{"formula": "La3SbO7", "sg": "Cmcm", "case": "at 300 K", "xc": "r2SCAN meta-GGA", "median phonon MFP for thermal transport [nm]": 24, "median speed of heat-carrying phonons [km/s]": 3.1, "median τ of heat-carrying phonons [ps]": 6.1}
{"formula": "PdSnS", "sg": "P213", "xc": "r2SCAN meta-GGA", "static dielectric constant κ": 38.8}